Simulation summary

When a (010) slab of HgNaPO4 (space group Cmcm) (terminated by half a plane of O, with Hg beneath, from the bulk band edges) is calculated with DFT-r2SCAN, the electron affinity is 4.85 eV.
When the (100) surface of Mn3GeC (space group Pm-3m) (ending in MnGe over Mn2C and, on the other side, ending in Mn2C over MnGe) is calculated with DFT-r2SCAN, the mean surface energy is 1.30 J/m² and the mean tensile surface stress averaged over directions is 1.7 N/m.
When the O_i–As_Ge center in Ge is calculated with DFT-HSE06, the binding energy (positive if they attract) (Fermi level at the valence band's top) is 0.16 eV, the binding energy (positive if they attract) (Fermi level at mid-gap) is 0.16 eV, the binding energy (positive if they attract) (Fermi level at the conduction band's bottom) is 0.16 eV and the binding energy (positive if they attract) (between neutral defects) is 0.16 eV.
We ran DFT-HSE06 on a randomly mixed alloy of InPAs (24.4% As) (space group F-43m) and found that its calculated band gap with spin-orbit coupling is 1.11 eV and its calculated gap bowing is 0.11 eV.
When an O_F center in calcium bismuth fluoride Ca2BiF (space group P2_1/c) (in the growth that favours it most) is calculated with r²SCAN+rVV10 with HSE06 band edges (remark: further charges may be stable), the formation energy with Fermi level in mid gap is 0.34 eV.
When As on Ga's site in Ga5As3S3 (space group Pmm2) (site 1a at 0 0 0) is calculated with r²SCAN with HSE06 band edges (remark: further charges may be stable), the unpaired electrons (charge +2) is 0.00, the unpaired electrons (charge +1) is 1 and the unpaired electrons (charge 0) is 0.00.
We ran r²SCAN with HSE06 band edges on a Ga_Ge center in AlTlGeS3 (space group P2_1/m) and found that its unpaired electrons (charge 0) is 1 and its unpaired electrons (charge -1) is 0.00.
When the (100) surface of Ca3Al2TiO8 (space group P21) (ending in half a plane of O over 2 O) is calculated with DFT-r2SCAN, the surface energy is 1.46 J/m².
We ran DFT-r2SCAN on a (100) slab of zirconium iron phosphide ZrFeP (space group Pnma) (Fe-terminated, with P beneath) and found that its work function is 4.13 eV.
We ran DFT-HSE06 on an As_i center in h-BN (space group P6_3/mmc) and found that its zero phonon line (hole capture at charge -1) is 3.15 eV, its relaxation energy (hole capture at charge -1) is 0.69 eV, its mean phonon energy (hole capture at charge -1) is 99 meV, its lower bound on the Huang Rhys factor (hole capture at charge -1) is 7.0, its classical barrier to nonradiative capture (hole capture at charge -1) is 2.20 eV and its emission peak if radiative (hole capture at charge -1) is 2.46 eV.
When a Se_Br center in CaBr2·6H2O (space group P321) (in the growth that favours it most) is calculated with r²SCAN+rVV10 with HSE06 band edges, the formation energy with Fermi level at valence band top (charge +1) is -0.27 eV, the formation energy with Fermi level at valence band top (charge 0) is 1.21 eV and the formation energy with Fermi level at valence band top (charge -1) is 3.45 eV.
When the magnesium cadmium telluride MgCdTe2 (space group Pmc2_1) is calculated with r²SCAN+rVV10, the formation energy is -0.77 eV per atom.
When a (111) slab of NaTl-type ZnLi (Li-terminated, with Zn beneath) is calculated with DFT-r2SCAN, the work function is 2.88 eV.
When O vacancy in DyOF (space group R-3m) is calculated with r²SCAN with HSE06 band edges (remark: further charges may be stable; 4f levels left out), the transition level above valence band (+2/+1) is 4.22 eV, the transition level below conduction band (+2/+1) is 2.44 eV, the transition level above valence band (+1/0) is 4.72 eV, the transition level below conduction band (+1/0) is 1.95 eV, the transition level above valence band (0/-1) is 5.92 eV and the transition level below conduction band (0/-1) is 0.74 eV.
When the (01-12) surface of Ca2LaAg2Al7 (space group R-3m) (ending in AgAl2 over Ca) is calculated with DFT-r2SCAN, the surface energy is 1.04 J/m².
When the v_Sc–Si_Sc center in cubic Sc2O3 (space group Ia-3) is calculated with DFT-HSE06 (remark: the host may rearrange around Si_Sc–v_Sc(+2); the host may rearrange around v_Sc(+1)), the binding energy (positive if they attract) (Si_Sc(+1) + v_Sc(+1) → Si_Sc–v_Sc(+2)) is 0.99 eV.
When a (110) slab of Sc2MgSe4 spinel (terminated by half a plane of Se, with half a plane of Sc, half a plane of Se and MgScSe2 beneath, from the bulk band edges) is calculated with DFT-r2SCAN, the electron affinity is 4.63 eV.
When a Cr_Mg center in calcium titanate-type Al2MgO4 is calculated with r²SCAN with HSE06 band edges, the unpaired electrons (charge +3) is 1, the unpaired electrons (charge +2) is 2, the unpaired electrons (charge +1) is 3, the unpaired electrons (charge 0) is 4 and the unpaired electrons (charge -1) is 5.
When Bi3SbS6 (space group P2_1/m) is calculated with DFT-HSE06, the calculated layer band gap is 1.75 eV.
When La on Ca's site in CaZn3O4 (space group Cm) is calculated with DFT-HSE06, the transition level above valence band (+1/0) is 2.98 eV and the transition level below conduction band (+1/0) is 0.04 eV.
When a (001) slab of Pr3NS3 (space group Pnma) (S-terminated, with S, Pr, Pr, Pr, NS, NS, Pr, Pr, Pr, S, S, S, S and 2 Pr beneath, from the bulk band edges) is calculated with DFT-r2SCAN (remark: 4f levels left out), the electron affinity is 4.11 eV.
When intermetallic BaAu2Bi4 (space group Cmmm) is calculated with r²SCAN+rVV10, the states at Fermi level with spin-orbit coupling is 0.37 per eV per atom.
When a (21-34) slab of Ba2TeSe (space group R-3m) (Ba2TeSe-terminated, with Ba2TeSe beneath, from the bulk band edges) is calculated with DFT-HSE06, the electron affinity is 2.33 eV.
When NiAs-type PtSb (space group P63/mmc) is calculated with DFT-r2SCAN, the nearest neighbours (Pt–Pt) is 2.76 Å and the nearest neighbours (Pt–Sb) is 2.78 Å.
When a (01-12) slab of rhombohedral Ni3C (terminated by half a plane of Ni, with Ni and C beneath) is calculated with DFT-r2SCAN, the outer atoms move out from slab middle (Ni) is -0.16 Å.
We ran DFT-r2SCAN on a (10-11) slab of In2BP3O12 (space group P6_3/m) (terminated by half a plane of O, with P beneath, from the bulk band edges) and found that its electron affinity is 3.49 eV.
When a (01-1) slab of CaFe2P4O14 (space group P-1) (O-terminated, with O and O beneath, from the bulk band edges) is calculated with DFT-HSE06, the ionization potential is 8.64 eV.
When the (110) surface of CaTiF5 (space group C2/c) (ending in F over F and F, from the bulk band edges) is calculated with DFT-HSE06, the electron affinity is 4.45 eV.
We ran DFT-r2SCAN on a (001) slab of intermetallic Sc8CoNi2 (space group C2/m) (ScNi-terminated, with Sc beneath) and found that its work function is 3.11 eV.
We ran r²SCAN+rVV10 with HSE06 band edges on an As_In center in chalcopyrite AlInAs2 (space group I-42d) and found that its zero phonon line (electron capture at charge +1) is 0.92 eV, its relaxation energy (electron capture at charge +1) is 0.18 eV, its mean phonon energy (electron capture at charge +1) is 29 meV, its lower bound on the Huang Rhys factor (electron capture at charge +1) is 6.4, its classical barrier to nonradiative capture (electron capture at charge +1) is 0.73 eV and its emission peak if radiative (electron capture at charge +1) is 0.73 eV.
When a (010) slab of zirconium aluminum carbide Zr3AlC (space group Cmcm) (terminated by half a plane of Al, with 2 Zr beneath) is calculated with DFT-r2SCAN, the outer atoms move out from slab middle (Al) is -0.20 Å.
We ran DFT-HSE06 on a (01-18) slab of GaCdSbS (space group R3m) (CdS-terminated, with GaSb beneath, from the bulk band edges) and found that its electron affinity is 4.25 eV.